Computed values

Formula	Space group	Case	Method	Remark	Result	lab value
2H-InAs	-	-	LDA	doubtful	elastic constant C44 22.20 GPa; Poisson's ratio (Hill average) 0.308; Vickers hardness (empirical estimate) 3.955 GPa; longitudinal speed of sound in a polycrystal 4.067 km/s; transverse speed of sound in a polycrystal 2.143 km/s; elastic Debye temperature 236.0 K	InAs (F-43m): Poisson's ratio 0.28 (polycrystal), longitudinal speed of sound 4.2 km/s, transverse speed of sound 2.35 km/s; InAs (sphalerite, F-43m): Vickers hardness 3.3 GPa, Debye temperature 249 K (0 K)
CdHgZn<sub>6</sub>S<sub>8</sub>	P3m1	-	Stillinger-Weber (force field)	-	elastic constant C44 24.23 GPa; Poisson's ratio (Hill average) 0.344; longitudinal speed of sound in a polycrystal 5.037 km/s; transverse speed of sound in a polycrystal 2.459 km/s; elastic Debye temperature 298.1 K	-
NbZn3	Pm-3m	on the lattice of VZn3	PBE	-	elastic constant C44 136.4 GPa; Poisson's ratio (Hill average) 0.268; longitudinal speed of sound in a polycrystal 6.159 km/s; transverse speed of sound in a polycrystal 3.470 km/s; elastic Debye temperature 477.9 K	-
Co5Al2Cu	P3m1	-	PET-OMat-S (machine-learned potential)	-	elastic constant C44 77.49 GPa; Poisson's ratio (Hill average) 0.282; longitudinal speed of sound in a polycrystal 5.966 km/s; transverse speed of sound in a polycrystal 3.287 km/s; elastic Debye temperature 479.6 K	-
Ti	Fm-3m	-	PBEsol	-	elastic constant C44 58.44 GPa; Poisson's ratio (Hill average) 0.363; longitudinal speed of sound in a polycrystal 5.884 km/s; transverse speed of sound in a polycrystal 2.732 km/s; elastic Debye temperature 357.9 K	Ti (P63/mmc): Poisson's ratio 0.321 (isotropic), longitudinal speed of sound 6000 m/s (mean value), transverse speed of sound 3.1 km/s (iodide titanium crystal bar); Ti (phase not stated): Debye temperature 420 K (mostly from low-temperature calorimetry)
wurtzite AlN	P63mc	-	SevenNet-0 (machine-learned potential)	-	elastic constant C44 98.57 GPa	C44 125 GPa
MgRuO<sub>3</sub>	R-3	-	MACE-MPA-0 (machine-learned potential)	doubtful: it relaxed to a cell whose proportions differ from the given one's by over 8%	elastic constant C44 53.62 GPa; Poisson's ratio (Hill average) 0.369; longitudinal speed of sound in a polycrystal 5.923 km/s; transverse speed of sound in a polycrystal 2.695 km/s; elastic Debye temperature 408.6 K	-
PbSrF<sub>2</sub>I<sub>2</sub>	R-3m	-	PET-MAD-S 1.6+D3(BJ) (machine-learned potential)	-	elastic constant C44 1.81 GPa; Poisson's ratio (Hill average) 0.339	-
AlB<sub>3</sub>N<sub>2</sub>P<sub>2</sub>	R3m	-	MACE-MPA-0 (machine-learned potential)	-	elastic constant C44 82.80 GPa	-
CrMnSTe	P3m1	-	SevenNet-l3i5 (machine-learned potential)	-	elastic constant C44 30.48 GPa; Poisson's ratio (Hill average) 0.297; longitudinal speed of sound in a polycrystal 4.176 km/s; transverse speed of sound in a polycrystal 2.244 km/s; elastic Debye temperature 281.0 K	-
Sc<sub>5</sub>FeN<sub>6</sub>	P-3m1	-	PET-OMat-S (machine-learned potential)	-	elastic constant C44 140.9 GPa; Poisson's ratio (Hill average) 0.206; longitudinal speed of sound in a polycrystal 9.086 km/s; transverse speed of sound in a polycrystal 5.529 km/s; elastic Debye temperature 822.8 K	-
Ca<sub>4</sub>SnAs	I4mm	-	MACE-MPA-0 (machine-learned potential)	-	elastic constant C44 23.04 GPa; Poisson's ratio (Hill average) 0.247; longitudinal speed of sound in a polycrystal 4.460 km/s; transverse speed of sound in a polycrystal 2.584 km/s; elastic Debye temperature 273.9 K	-
InNbCGe	R3m	-	PET-MAD-S 1.6 (machine-learned potential)	doubtful: it relaxed to a cell whose proportions differ from the given one's by over 8%	elastic constant C44 1.25 GPa; Poisson's ratio (Hill average) 0.469	-
Cu<sub>4</sub>CdMgSn<sub>2</sub>S<sub>8</sub>	P-42m	-	PET-OMat-S (machine-learned potential)	-	elastic constant C44 32.70 GPa	-
SnGeSSe<sub>3</sub>	P3m1	-	PBE+D3(BJ)	-	elastic constant C44 10.21 GPa; Poisson's ratio (Hill average) 0.264	-
Bi2RuFeO6	R3	-	PET-OMat-S (machine-learned potential)	-	elastic constant C44 36.66 GPa; Poisson's ratio (Hill average) 0.356; longitudinal speed of sound in a polycrystal 4.191 km/s; transverse speed of sound in a polycrystal 1.981 km/s; elastic Debye temperature 280.6 K	-